Simulation summary

According to DFT (PBEsol), RbSnInBr4Cl2 (C2) (-0.8% biaxial strain in the (001) plane) has a relative permittivity ε_r (electronic contribution, averaged over directions) of 3.413 and a directionally averaged long-wavelength refractive index of 1.847.
According to N12, Mg2SnO4 (Cmc21) (at 5 GPa) has a relative permittivity ε_r (electronic contribution, averaged over directions) of 3.587 and a directionally averaged long-wavelength refractive index of 1.894.